Calculated properties

r²SCAN predicts that vacancy-mediated Ca diffusion in orthorhombic NiSi (Pnma) (replacing silicon, paired with a silicon vacancy, b the shortest and c the longest axis) has a Q_Bader(Ca), lowest-energy state of 1.31 e, a Ca magnetic moment in the lowest-energy configuration of 0 Bohr magnetons, a relaxation volume Ω_rel of the lowest-energy state of 6.7 Å³, a shortest Ca-Ni distance in the lowest-energy state of 2.63 Å and a shortest Ca-Si distance in the lowest-energy state of 2.82 Å. r2SCAN+rVV10 on rev-vdW-DF2 geometries predicts that an ordered monolayer of the carboxylic acid C13H23F3O2 (R-COOH → RCOO* + ½ H2, R = 12,12,12-trifluorododecyl) on unmodified aluminum (111) (coverage 4.84 molecules nm⁻², 1 per surface cell) (remark: this kind of calculation missed its lab check; such changes were mostly too negative; a thicker slab binds a little more weakly) has a WF shift vs. uncoated substrate of -0.24 eV. PW6B95-D3(BJ)//ωB97X-D3(BJ) predicts that the gas-phase abstraction Rh(C2H4)2(acac) + Br → Rh(CH3C(O)CHC(CH2)O)(C2H4)2 + HBr (acac: acetylacetonate) (remark: the same calculation in ωB97M-V missed its lab check on transition metals' reaction enthalpies) has an enthalpy change from reactants to products at 298 K of 26.0 kJ/mol. r2SCAN+rVV10 gives a free-standing (001) film of 6 cation layers cut from polar orthorhombic (Pca21) ZrO2 (polar axis c, 1×2 cell, with 2 × (OH⁻ added on the positive face and H⁺ added on the negative face), doped with 1 Be for Zr and 1 O vacancy per 53 Å² cell, dopants in the outermost cation layer at the polarization's negative face) (remark: this method missed its lab check; includes a rearrangement of a face with the dopants in the middle) an E_seg(Be) vs. slab center, negative means segregation is favored of -1.348 eV per Be. PBEsol on HSE06 geometries predicts that the (Cu_Zn + S_O) complex in ZnO (charge 0, spin 1/2, about Cs symmetry, nucleus: O with 3 Zn at 1.94 Å and 1 Cu at 2.12 Å, 2.12 Å from the atom with the most spin) (remark: rough, as it's sensitive to the k-mesh) has a ¹⁷O Fermi contact term of 4.59 MHz and an anisotropic part b of the ¹⁷O hyperfine interaction (A∥ = a_iso + 2b) of -1.24 MHz. HSE gives the (Ba_Hf + F_i) complex in monoclinic HfO2 (P21/c) (most stable geometry for each charge state) (remark: not checked against measurements) a thermodynamic transition level ε(-1/-3) relative to the valence band maximum at a hydrostatic volumetric strain of -1.5% of 2.282 eV, a thermodynamic transition level ε(-1/-3) relative to the valence band maximum at a hydrostatic volumetric strain of +1.5% of 2.177 eV, a defect level E(-1/-3) − Ev, (001) biaxial strain of +2% of 2.289 eV, a defect level E(-1/-3) − Ev, uniaxially stressed along [100] to -1% strain of 2.258 eV and a defect level E(-1/-3) − Ev, uniaxially stressed along [100] to +1% strain of 2.181 eV. HISS gives near-interfacial V_O in model 2 of an amorphous HfO2/SiO2 bilayer, both layers amorphous (a-HfO2 side of interface 1, d = 0.3 Å) (remark: one site in one model; a metastable level in HSE06; a lower structure may be missing; the same calculation in HSE06 missed its lab check) a +2/+1 trap level above the valence band edge of amorphous HfO2 of 4.92 eV. GGA-PBEsol predicts that the band of the C-C stretch of CH bonded to two C and Ru (mixed with the bend of CH bonded to two C and Ru; the highest in wavenumber of 4 such; 2 modes per cell) at the reacting site after the step RuCp2 → Ru(C5H5)* + C5H5* on Ru(0001), with a quarter layer of O in hcp hollows (2×2) (1.0 nm² cell) (remark: such values missed their lab check in r2SCAN+rVV10; the product may have lower forms) has a harmonic freq. (intensity-weighted avg.) of 1353 1/cm. HSE predicts that Li on Ga's site next to S on O's site in β-Ga2O3 (C2/m) (in its lowest form at each charge) (remark: its two charges lie on unlike sites or axes; a charge isn't stable at this strain; not checked against measurements) has a defect level E(+2/0) − Ev, uniaxially stressed along [100] to -1% strain of 2.521 eV. PBEsol ΔSCF on HSE06 geometries predicts that a Si atom (bonded to 4 O at 1.61 to 1.62 Å; 2.6 Å from the defect's centre; 2.7 Å into the amorphous SiO2 from the Si/SiO2 interface at the channel's lower face) at an O vacancy (charge 0; 2.5 Å into the amorphous SiO2 from the Si/SiO2 interface at the channel's lower face) in a stack of Si(001)/SiO2/HfO2 stack (remark: atoms' shifts narrowly missed their lab check; one small model of the interface; atoms move off their sites; the frozen core made Si's shifts 12% too large in test molecules; includes this model's interface dipole) has a Si 2p BE shift (zero at the mean line inside defect-free Si) of 3.64 eV, an initial-state contribution to the Si 2p core-level shift relative to the mean line position inside the defect-free Si of 1.67 eV and a Si 2p final-state shift, referenced to the mean peak position in the interior of the pristine Si of 1.97 eV. HSE06 (relaxed in HSE06) gives interstitial chlorine in amorphous gallium zinc oxide (Ga:Zn = 5:1) (averaged over sites) (remark: a learned potential made the glass; not checked against measurements; a lower hop is often missed; one hop doesn't show how mobile it is) a minimum Cl jump barrier, charge state -1 of 1.24 eV. r²SCAN predicts that the O knock-on in InGaZnO4 (layered Ga/Zn-ordered phase, b < a < c, coordinated to 2 Ga + 2 Zn, 182 atoms, T = 0 K, direction [-0.03 -1 -0.16] at 44° to the closest bond, passing 0.7 Å from the Ga atom 3.9 Å along the path, one run at 17.2 eV recoil) (remark: not checked against measurements; may be off, as a trajectory didn't conserve energy well; may depend on the k-points and the cell's size) has an excess potential energy ΔE_pot over the pristine lattice at the trajectory's highest-energy snapshot of 12.75 eV. r2SCAN with a full core hole predicts that an O atom (neighbours Ga at 1.89 Å (which has 5 O), Ga at 2.00 Å (5 O), In at 2.18 Å (7 O), In at 2.29 Å (6 O)) in amorphous indium-gallium oxide (1:1 In:Ga) (quenched, defect-free, sample ID 8, 1 eV broadening applied, energy calibrant: measured ZnO peak) (remark: not checked against measurements; a learned potential made the glass) has an O K-edge absorption intensity at the top of peak 1 of 3 (as a cross section) of 1.07 Mb, an oxygen K-edge photoabsorption cross section at peak 2 of 3 of 0.98 Mb and a σ_abs at the 3rd of 3 O K-edge peaks of 0.49 Mb. LC-ωPBE-D3(BJ)/SMD//B3LYP-D4 predicts that Sc-O bond breaking by OH⁻(aq) in Sc2O3 modeled as a Sc(OH)F(H2O)-OSc(OH)2(H2O) cluster (3 extra explicit H2O, [etchant] = 1 M, hydrolysis pathway) (remark: this method missed its lab check; includes the metal's uptake of water; the metal may hold too few waters; forms with a further bridge, which can be much lower, were left out) has a G(TS) − ΣG(isolated reactants) for Sc–O bond cleavage at 25 °C of -47.8 kJ/mol and a ΔGPC relative to isolated reactants (T = 25 °C) of -61.0 kJ/mol. TASK predicts that near-interface B_Si in the SiO2/Si3N4 system (at a depth of 0.8 Å in amorphous SiO2 from interface 2, with 1 N and 3 O nearest neighbors) (remark: one site in one model; shallow levels aren't counted) has a Fermi-level-independent charge state in the band gap of amorphous Si3N4 of -1 e. r²SCAN predicts that InAlP2 (P-4m2) with 6.25% of the P sites occupied by C (1.4×10²¹ cm⁻³) (chemically ordered alloy, periodic neutral impurities, r2SCAN lattice of the undoped host, spin-orbit coupling neglected) (remark: not checked against measurements) has a rigid-band Fermi energy measured downward from the valence band edge of the dopant-free host at matched hole density of 0.297 eV and a g(EF) of the undoped host in the rigid-band model at equal hole concentration of 9.4e+21 per eV per cm³. r2SCAN-D4/SMD//B3LYP-D4 with no outer waters gives the complexation of aqueous Pt(OH)4(H2O)2 by C2H7NO to form Pt(C2H6NO)(OH)3(H2O) plus 2 H2O (ligand, in any protonation state: ethanolamine) (remark: not checked against measurements, and ωB97M-V/SMD's mean absolute error on binding constants is 9.3 log units) a decimal logarithm of the equilibrium constant K at 25 °C of 16.6. r²SCAN predicts that interstitial He in TiAl (P4/mmm) (another low site, He next to 2 Ti and 2 Al, 1.57 Å from the nearest ideal Ti site) (remark: run without spin, though r2SCAN would give the crystal moments) has a shortest He-Ti interatomic distance of 1.77 Å and a shortest He-Al interatomic distance of 2.15 Å. HISS predicts that a Si DB backed by three C atoms near the 4H-SiC(11-20)/SiO2 interface (0.8 Å into the 4H-SiC from interface 1, total charge 0, reaction: Si-H + H′2 → Si-H′ + HH′) (remark: one path at one site in one model; an end point may not be fully relaxed; the products have a lower arrangement; the same calculation in HSE06 missed its lab check) has a reverse barrier of 2.68 eV and an energy difference between final and initial states, E_f − Ei of 0.10 eV. r2SCAN on HSE06 geometries predicts that the (Ga_Zr + Ti_Zr) complex in monoclinic ZrO2 (charge 0, spin 1/2, about C1 symmetry, nucleus: Ti with 7 O at 1.85 to 2.48 Å, part of the defect, 1.96 Å from the atom with the most spin) (remark: transition-metal guests' couplings missed their lab check; a lower, rearranged state exists; much of the isotropic part may be the PAW potential's error; the orbital term is left out, and may be large; in a test radical the isotropic part was over 25% off the all-electron value) has a ⁴⁷Ti Fermi contact term a_iso of 6.82 MHz. rev-vdW-DF2 gives the decomposition of surface-bound NbCl5 to surface-bound NbCl4 and Cl on Si-terminated NbSi2(10-12) bearing an Cl precoverage of 7.8 per nm² (slab cell with a surface area of 1.53 nm²) (remark: this method missed its lab check on clean surfaces' barriers; the surface itself rearranges; the layer has a lower arrangement that the search missed; the saddle has no imaginary mode on a rigid slab; the layer rearranges into a higher form than its reference, and a lower one may exist) an activation energy from the adsorbed reactant of 2.34 eV. ωB97M-V/SMD//B3LYP-D4 predicts that the intermediate of the aqueous Si(OH)2F-OSi(OH)3 + HF2⁻ reaction (Si–O cleavage, SiO2 cluster model) (no further explicit waters, etchant at 1 mol/L, associative path; at this point: adduct) has a Wiberg bond index of the Si–O bond to the leaving group of 0.66, an IAO atomic charge at the Si centre of 1.96 e and a leaving O atom charge (IAO) of -1.03 e. rev-vdW-DF2 gives H-substituted Mo(100) (one host atom replaced in the top layer) (vacancy formation included, H at the side of the vacancy) (remark: metastable, as the impurity lies lower away from the site) a H z-coordinate relative to the top atoms of the clean slab (positive towards vacuum) of -0.18 Å, an off-center displacement of H of 1.48 Å, a H–Mo nearest-neighbour distance of 1.92 Å, a Bader net atomic charge Q(H) of -0.39 e and a maximum host-atom displacement Δr_max of 0.33 Å. PBEsol ΔSCF on HSE06 geometries predicts that an added O atom (bonded to 2 Si at 1.63 Å with an angle of 148°; 0.6 Å into the Si from the interface) at a regular Si-Si bond with added O (charge 0; 0.9 Å into the Si from the interface) in a stack of Si4O5N2 on Si(001) (remark: atoms' shifts narrowly missed their lab check; one small model of the interface; includes this model's interface dipole) has an O 1s BE shift (reference: mean peak position inside the amorphous Si4O5N2, defect absent) of -1.09 eV, an O 1s initial-state shift with respect to the average binding energy in the interior of the amorphous Si4O5N2 without the defect of -0.06 eV and a final-state shift ΔEFS(O 1s) vs. the mean line inside a-Si4O5N2 without the defect of -1.03 eV.